Simulation summary

scalar-relativistic ωB97M-V predicts that an isolated pair of neutral Tl atoms (lowest electronic state found, head-on collision, by centre-of-mass energy) (remark: not checked against measurements) has a distance of closest approach r_0 at E = 300 eV of 1.075 Å, a distance of closest approach r_0 at E = 1000 eV of 0.814 Å and a distance of closest approach r_0 at E = 3000 eV of 0.608 Å.
scalar-relativistic ωB97M-V gives a pair of neutral As and Ta atoms in vacuum (lowest electronic state found, head-on collision, by centre-of-mass energy) (remark: not checked against measurements; lacks spin-orbit coupling, which matters here) a distance of closest approach r_0 at E = 1 eV of 1.813 Å, a distance of closest approach r_0 at E = 3 eV of 1.747 Å, a distance of closest approach r_0 at E = 10 eV of 1.610 Å, a distance of closest approach r_0 at E = 30 eV of 1.406 Å and a distance of closest approach r_0 at E = 100 eV of 1.136 Å.
scalar-relativistic ωB97M-V gives an isolated pair of neutral Kr and Rh atoms (lowest electronic state found, head-on collision, by centre-of-mass energy) (remark: not checked against measurements) a distance of closest approach r_0 at E = 1 eV of 2.055 Å, a distance of closest approach r_0 at E = 3 eV of 1.891 Å, a distance of closest approach r_0 at E = 10 eV of 1.659 Å, a distance of closest approach r_0 at E = 30 eV of 1.411 Å, a distance of closest approach r_0 at E = 100 eV of 1.137 Å and a distance of closest approach r_0 at E = 300 eV of 0.902 Å.
scalar-relativistic r2SCAN predicts that a pair of neutral Ca and Os atoms in vacuum (lowest electronic state found, head-on collision, by centre-of-mass energy) (remark: not checked against measurements; lacks spin-orbit coupling, which matters here) has a distance of closest approach r_0 at E = 1 eV of 1.755 Å, a distance of closest approach r_0 at E = 3 eV of 1.666 Å, a distance of closest approach r_0 at E = 10 eV of 1.498 Å, a distance of closest approach r_0 at E = 30 eV of 1.304 Å and a distance of closest approach r_0 at E = 100 eV of 1.062 Å.
scalar-relativistic r2SCAN gives an isolated pair of neutral Sn and Os atoms (lowest electronic state found, head-on collision, by centre-of-mass energy) (remark: not checked against measurements) a distance of closest approach r_0 at E = 300 eV of 0.995 Å, a distance of closest approach r_0 at E = 1000 eV of 0.748 Å and a distance of closest approach r_0 at E = 3000 eV of 0.551 Å.
scalar-relativistic MP2 predicts that a pair of neutral Ni and Nb atoms in vacuum (lowest electronic state found, head-on collision, by centre-of-mass energy) (remark: not checked against measurements; far from CCSD(T), as second order isn't enough) has a distance of closest approach r_0 at E = 1 eV of 1.547 Å, a distance of closest approach r_0 at E = 3 eV of 1.490 Å, a distance of closest approach r_0 at E = 10 eV of 1.377 Å and a distance of closest approach r_0 at E = 30 eV of 1.224 Å.
scalar-relativistic CCSD(T) predicts that a pair of neutral F and Te atoms in vacuum (lowest electronic state found, head-on collision, by centre-of-mass energy) (remark: not checked against measurements) has a distance of closest approach r_0 at E = 1000 eV of 0.4875 Å and a distance of closest approach r_0 at E = 3000 eV of 0.3196 Å.
scalar-relativistic CCSD(T) gives an isolated pair of neutral As and Ir atoms (lowest electronic state found, head-on collision, by centre-of-mass energy) (remark: not checked against measurements) a distance of closest approach r_0 at E = 1000 eV of 0.676 Å and a distance of closest approach r_0 at E = 3000 eV of 0.501 Å.
scalar-relativistic PBE0 gives a pair of neutral Tc and Pd atoms in vacuum (lowest electronic state found, head-on collision, by centre-of-mass energy) (remark: not checked against measurements) a distance of closest approach r_0 at E = 1000 eV of 0.690 Å and a distance of closest approach r_0 at E = 3000 eV of 0.4909 Å.
scalar-relativistic r2SCAN gives an isolated pair of neutral Ge and Br atoms (lowest electronic state found, head-on collision, by centre-of-mass energy) (remark: not checked against measurements) a distance of closest approach r_0 at E = 1000 eV of 0.602 Å and a distance of closest approach r_0 at E = 3000 eV of 0.4188 Å.
scalar-relativistic LDA predicts that a pair of neutral N and Zn atoms in vacuum (lowest electronic state found, head-on collision, by centre-of-mass energy) (remark: not checked against measurements) has a distance of closest approach r_0 at E = 1 eV of 1.452 Å, a distance of closest approach r_0 at E = 3 eV of 1.350 Å, a distance of closest approach r_0 at E = 10 eV of 1.182 Å, a distance of closest approach r_0 at E = 30 eV of 0.985 Å, a distance of closest approach r_0 at E = 100 eV of 0.744 Å and a distance of closest approach r_0 at E = 300 eV of 0.550 Å.
scalar-relativistic CCSD(T) gives a pair of neutral Mn and Nb atoms in vacuum (lowest electronic state found, head-on collision, by centre-of-mass energy) (remark: not checked against measurements) a distance of closest approach r_0 at E = 100 eV of 0.988 Å, a distance of closest approach r_0 at E = 300 eV of 0.794 Å, a distance of closest approach r_0 at E = 1000 eV of 0.590 Å and a distance of closest approach r_0 at E = 3000 eV of 0.4091 Å.